First-principles data

Mn₃FeNi₂Al₆ (Cmmm, #65)
functional: RPA@PBEsol
remark: doubtful: it includes the strain energy of another functional's geometry
energy of mixing from MnFeAl2 and MnNiAl2 in the P4/mmm structure: -7.166 meV/atom